LDA predicts that the (010) surface of La2HgPbSi2 in Imm2 (4.6 Å film) (remark: doubtful) has a work function φ of 3.1 eV.